According to DFT (PBEsol), cubic Sn3MgS4 [Pm-3m] has a K0 of 63 GPa.

At the hybrid DFT (HSE06) level, monoclinic Y4AsSb2Se [P2/m] shows a K0 of 72 GPa.

At the SevenNet-l3i5 (machine-learned potential) level, Cr4HfSe8 [P-3m1] shows a K0 of 51 GPa.

According to DFT (PBEsol), cubic RuBi2 [Fm-3m] has a K0 of 105 GPa.

According to rVV10, rhombohedral HfNbZrS6 [R3] has a K0 of 42 GPa.

According to PET-MAD-S 1.6 (machine-learned potential), pyrite-type nickel diphosphide has a K0 of 152 GPa.

At the DFT (r2SCAN) level, double perovskite Cs2CuBiCl6 [Fm-3m] shows a K0 of 34 GPa.

According to DFT (PBEsol), orthorhombic TaWAs2 [Imm2] has a K0 of 202 GPa.